Formula; Space group; System; Functional; Remark; Result
gaseous 1,4-C6H4F2; -; name: 1,4-difluorobenzene; binary-encounter-Bethe (BEB) theory on Hartree-Fock orbitals with an ωB97M-V threshold; -; total electron-impact ionization cross section at the peak 12.7 Å²
elementary step Mo(CO)6* + * → Mo(CO)5* + CO* on Mo(110); -; -; harmonic transition-state theory on RPBE//rev-vdW-DF2; -; "log10 of the rate constant of the forward reaction in s⁻¹ at 200 °C 13.0; log10 of the rate constant of the forward reaction in s⁻¹ at 300 °C 13.1; log10 of the rate constant of the forward reaction in s⁻¹ at 400 °C 13.1; lg(k_rev/s⁻¹) at 300 °C, site-normalised, unit coverages 5.2; common logarithm of the reaction probability per molecule striking the surface from the gas at 300 °C 0.0"
Mo adatom formation via Mo(N(CH3)2)* → Mo* + N(CH3)2* on the Si-terminated (110) face of Mo5Si3; -; -; harmonic transition-state theory on optB88-vdW//rev-vdW-DF2; the same calculation in rev-vdW-DF2 missed its lab check on barriers; "log10 of the rate constant of the forward reaction in s⁻¹ at 200 °C -2.1; log10 of the rate constant of the forward reaction in s⁻¹ at 300 °C 0.5; log10 of the rate constant of the forward reaction in s⁻¹ at 400 °C 2.2; lg(k_rev/s⁻¹) at 300 °C, site-normalised, unit coverages 5.4"
antiparallel bilayer of CdI2-type ZnCl2 on H-MoTe2 in AbA BaC stacking; -; stacking notation starts at the bottom, capitals mark anions, common in-plane lattice imposed on the layers; rev-vdW-DF2; not checked against measurements; "VBM relative to the vacuum level above -4.979 eV; vacuum-aligned CBM (top-side vacuum reference) -3.852 eV"
dissociative electron ionisation of an isolated SbH2(NCO) molecule into SbH2⁺, neutral NCO and 2 outgoing electrons; -; -; CCSD(T)//ωB97X-D3(BJ); not checked against measurements; thermochemical threshold at 0 K 11.79 eV
the gas-phase reaction InCl(NMe2)2 → InCl(NMe2) + NMe2; -; -; r²SCAN-D4//PBE0-D3(BJ); "not checked against measurements; a structure keeps a stray imaginary mode"; bond dissociation energy at 298 K (as an enthalpy) 183.3 kJ mol⁻¹
Al(Me-amd)Cl2* → Al(Me-amd)Cl* + Cl* on the Al/Ni-terminated NiAl(110) surface; -; Me-amd: N,N'-dimethylacetamidinate; harmonic transition-state theory on r²SCAN+rVV10//rev-vdW-DF2; "the same calculation in rev-vdW-DF2 missed its lab check on barriers; the saddle has no imaginary mode on a rigid slab; close to its periodic image, so may depend on the cell's size; DFT didn't follow the whole path"; "log10 of the rate constant of the forward reaction in s⁻¹ at 200 °C 11.6; log10 of the rate constant of the forward reaction in s⁻¹ at 300 °C 11.9; log10 of the rate constant of the forward reaction in s⁻¹ at 400 °C 12.2; lg(k_rev/s⁻¹) at 300 °C, site-normalised, unit coverages 12.2; common logarithm of the reaction probability per molecule striking the surface from the gas at 300 °C 0.0"
gas-phase dissociative electron attachment e⁻ + Sb(NMe2) → Sb⁻ + NMe2; -; -; B2GP-PLYP-D3(BJ)//ωB97X-D3(BJ); "not checked against measurements; a ground state's spin is unsure"; thermochemical threshold at 0 K 0.94 eV
process e⁻ + SiH3(OH) → SiH3⁻ + OH (DEA, gas phase); -; -; B2GP-PLYP-D3(BJ)//ωB97X-D3(BJ); not checked against measurements; thermochemical threshold at 0 K 3.96 eV
near-interface oxygen vacancy in a-Al2O3/a-InGa3Zn2O8; -; a-Al2O3 side, 4.2 Å from interface 1, site with 4 Al nearest neighbors; TASK; "one site in one model; a lower structure may be missing; the same calculation in HSE06 missed its lab check"; effective correlation energy U for defect charge q = +1 -0.93 eV
3C-SiC; -; (V_Si + H_i) complex, 3C polytype, charge 0, spin 3/2, about C3v symmetry, nucleus: Si with 4 C at 1.85 to 1.89 Å, 1.85 Å from the atom with the most spin, mean of 6 alike; r²SCAN on HSE06 geometries; "a state with opposed spins is lower; not HSE06's ground state"; N↑ − N↓ in the atom's Voronoi cell 0.006 electrons
reduced-density amorphous InGaZnO4 (ρ = 5.53 g cm⁻³); -; "In atom (neighbours O at 2.01, 2.16, 2.17, 2.22 and 2.29 Å; nearest metal In at 3.25 Å; 4.72 Å from the defect) at an O vacancy holding one H (charge 0; as H on metal; the missing O was bonded to 2 In and 1 Ga; nearest metals Ga at 1.7 Å, In at 2.6 Å, Ga at 2.9 Å, Zn at 3.2 Å and Ga at 3.5 Å)"; LAK on r²SCAN geometries; "not checked against measurements; a learned potential made the glass; it may ionize in a larger cell; the isotropic part lacks core polarization; this form is never the stable one in HSE06"; "isotropic ¹¹⁵In HFCC 137 MHz; smallest-magnitude eigenvalue of the In-115 hyperfine matrix 134 MHz; A_mid(¹¹⁵In) (hyperfine principal value of intermediate magnitude) 135 MHz; principal ¹¹⁵In hyperfine coupling constant of greatest magnitude 142 MHz"
amorphous HfO2 with 6.7 OH per 100 Å² of surface; -; "H2O adsorbed on a full inhibitor layer of ethanol (bound by EtOH + OH* → C2H5O* + H2O; 5.9 per nm²), cell footprint 1.19 nm²"; transition-state theory on rev-vdW-DF2//r²SCAN+rVV10; "r2SCAN+rVV10 missed its lab check on layers' densities and losses; one patch of a glass that a learned potential made; the reference surface relaxed to a lower form"; "activation energy for molecular desorption from the Arrhenius equation at 250 °C 0.86 eV; log10[k_des,mol (s⁻¹)] at 150 °C 6.3; log10[k_des,mol (s⁻¹)] at 250 °C 8.3; log10[k_des,mol (s⁻¹)] at 350 °C 9.6; log10[k_des,mol (s⁻¹)] at 450 °C 10.5"
wurtzite Al0.67Sc0.33N(0001) film sandwiched between two Pt(111) electrodes under short-circuit boundary conditions; -; 8 cation planes thick, ordered alloy with zigzag chains of the rarer cation, fcc Pt strained to fit the film, single domain, with 1 N added for each outermost cation at its top interface, polarized toward the top interface; r²SCAN+rVV10; "not checked against measurements; includes any change in the interface's reconstruction"; nitrogen addition energy measured from the stoichiometric interface, with an uncorrected N2 reference at 0 K 0.65 eV per N added
sphalerite-structure Al0.75Sc0.25N:Y (4.17 at.% of cations); -; zero stress, one Al34Sc12Y2N48 special quasirandom structure (SQS); r²SCAN; not checked against measurements; ΔE relative to wurtzite 113.7 meV per formula unit
Ni at the Σ9 (221)[1-10] symmetric tilt grain boundary in fcc Cu; -; substituting for Cu, 2.61 solute atoms per nm²; r²SCAN; the solute's site lies off the boundary plane; "minimum Ni-Cu distance 2.44 Å; Q_Bader of solute Ni -0.08 e; Δδ_n (normal expansion, relative to clean GB) -0.01 Å"
AlCl adsorbed on Rh(111); -; 1.01 nm² of surface per periodic cell; rev-vdW-DF2; "not checked against measurements; lies above a mixture of thinner and denser layers in rev-vdW-DF2"; "mean adsorption energy per adsorbate at 3.0 per nm² (negative values mean binding) -3.41 eV; mean adsorption energy per adsorbate at 4.0 per nm² (negative values mean binding) -3.44 eV; mean adsorption energy per adsorbate at 5.0 per nm² (negative values mean binding) -3.44 eV; mean adsorption energy per adsorbate at 7.0 per nm² (negative values mean binding) -3.56 eV"
the gas-phase ion-pair formation e⁻ + ZnMe(OH) → Zn(OH)⁻ + CH3⁺ + e⁻; -; -; r²SCAN-D4//ωB97X-D3(BJ); not checked against measurements; thermochemical threshold at 0 K 11.72 eV
cubic Al; Fm-3m; -; PBEsol on rescaled r²SCAN geometries; not checked against measurements; bulk ballistic conductance per unit area along [1-10] at 300 K 1.46 ×10¹⁵ S/m²
Al3Zr; Pm-3m; Al vacancy; PBEsol + transition-state theory with r²SCAN vibrations; the same calculation in r2SCAN missed its lab check on diffusion in compounds; log₁₀ of the defect's own diffusivity (cm²/s, not multiplied by defect concentration) at 300 °C -10.2
Sc5Pd4Si6; Immm; r2SCAN structure, axes a < b < c; LAK + Boltzmann transport with a constant mean free path; "the same calculation in r2SCAN missed its lab check; so anisotropic that a polycrystal's value can lie far from the mean"; "apparent carrier conc. n_Hall at 295 K (from magnitude of avg. R_H) 2.31 ×10²² cm⁻³; μ_H(295 K) per nm of mean free path 0.746 cm²/(V s)"
N-vacancy defect near the interface of pseudomorphically strained Al0.25Ga0.75N on GaN(0001); -; d = 1.6 Å into GaN, interface 1: Ga-polar GaN(0001)/Al0.25Ga0.75N; TASK; "one site in one model; shallow levels aren't counted"; "stable charge state at the VBM of GaN 1 e; stable defect charge state at E_F = E_C of GaN -1 e"
Sc_Al–O_N complex at the 180° domain wall lying in the (10-10) plane of wurtzite AlN; -; zigzag 180° wall of IDB* type, supercell charge +1, defect coordinates (0.333, 0.667, 0), (0.333, 0.667, -0.5) in the cell of the non-polar parent, A = 93 Å² per defect; r²SCAN+rVV10; "not checked against measurements; uncorrected for its images' field, which can attract the wall"; "E_b to the domain wall (positive if attractive) 0.047 eV; abs(ΔE) between the two domains 0.293 eV"
SiI3N(C(CH3)(NCH3))(CH3) adsorbed on Si-terminated MnP-type RhSi(011) (axes b < a < c); -; -; rev-vdW-DF2; "this method missed its lab check; a lower, chelated state may have been missed"; "adsorption energy E_ads (negative = bound) -1.50 eV; formation energy, gas references CH4, NH3, SiH4, HI and H2 0.32 eV"
the gas-phase dissociative ionization e⁻ + Rh(NMe2)3 → Rh(NMe2)2⁺ + NMe2 + 2 e⁻; -; -; B2GP-PLYP-D3(BJ)//ωB97X-D3(BJ); "not checked against measurements; the double hybrid and the other functionals disagree; a ground state's spin is unsure"; thermochemical threshold at 0 K 9.88 eV
dimerized Si(100)-(2×1), θ(H) = 1 ML, one H on every dimer atom; -; reaction Si-H* + Si(nPr)Cl3 → Si-Si(nPr)Cl2* + HCl (ligand exchange on a hydrogen-ended surface), cell cross-section 1.18 nm² parallel to the surface; transition-state theory on ωB97M-V//r²SCAN+rVV10; "not checked against measurements; another reaction may be faster"; "decadic logarithm of the rate per available site in 1/s, from the gas phase over the barrier, at 1 Torr and 100 °C -20.8; decadic logarithm of the rate per available site in 1/s, from the gas phase over the barrier, at 1 Torr and 200 °C -16.4; decadic logarithm of the rate per available site in 1/s, from the gas phase over the barrier, at 1 Torr and 300 °C -13.5; decadic logarithm of the rate per available site in 1/s, from the gas phase over the barrier, at 1 Torr and 400 °C -11.4; lg(k/s⁻¹), adsorbed state → TS, at 100 °C -13.9; lg(k/s⁻¹), adsorbed state → TS, at 200 °C -8.3"
Ru(0001), with a quarter layer of O in hcp hollows (2×2); -; "surface Ru atom (bonded to H and 9 Ru, and to Si of the adsorbate; 1.1 Å below the adsorbate-free surface's top heavy atom) beside reacted SiH2I2 (split into HISi (on O and Ru), H (on Ru) and I (on Ru)), coverage 0.99 per nm²"; r²SCAN on r²SCAN+rVV10 geometries; other products may be lower; "net Bader charge of the ruthenium atom in the ground state -0.24 e; q_Bader(Ru) with the core hole (hole charge included) -0.53 e"
(111) intrinsic stacking fault in a random fcc Ag0.833Zn0.167 alloy; -; no segregation; RPBE on r²SCAN geometries; the same calculation in r2SCAN missed its lab check; specific fault energy 5.5 mJ/m²
gaseous CaCl2; -; name: calcium dichloride; ωB97M-V without VV10//ωB97X-D3(BJ); not checked against measurements; mean static electronic polarizability ⟨α⟩ 8.38 Å3
gaseous MoI2; -; name: molybdenum diiodide; ωB97M-V//ωB97X-D3(BJ); "not checked against measurements; probably a little low, as the bonds to iodine come out too short"; "vertical electron affinity 2.21 eV; anion vertical electron detachment energy (VEDE) 2.97 eV"
In2O3 in the amorphous state; -; "O atom (bonded to 3 In; 3.83 Å from the defect) at interstitial H (charge -1; as a hydroxyl; nearest metals In at 2.6 Å, In at 2.7 Å, In at 2.8 Å, In at 2.9 Å and In at 2.9 Å)"; r²SCAN; "such values missed their lab check; a learned potential made the glass; it may ionize in a larger cell; metals trap two of the electrons, and in HSE06 such forms are almost never as stable as charge +1; includes a lasting rearrangement of the glass"; "C_Q (e²qQ/h) of ¹⁷O 4.95 MHz; asymmetry η_Q of the quadrupole coupling tensor 0.59"
bare TiN(100); -; "N atom (bonded to 2 C and Hf, and to Ti of the surface; N-C 1.47 Å, N-Hf 2.16 Å, N-surface Ti 2.29 Å) of intact adsorbed HfCp(NMe2)3, coverage 0.86 per nm²"; r²SCAN on r²SCAN+rVV10 geometries; -; net Bader charge of the nitrogen atom in the ground state -1.28 e